Computed values

According to HSE06 with spin–orbit coupling, the InP/GaAsSb (Sb content 50%) heterojunction, pseudomorphic on InP(001) has a CBO (second layer relative to the first layer) of 0.155 eV, a VBO (first layer relative to the second layer) of -0.798 eV, a calculated bandgap of the first layer of 1.384 eV and a calculated bandgap of the second layer of 0.741 eV. Measurements on the interface of GaAs0.5Sb0.5 with InP find a valence band offset of 0.62 eV (GaAs0.5Sb0.5's edge is the higher, approximate, type-II alignment).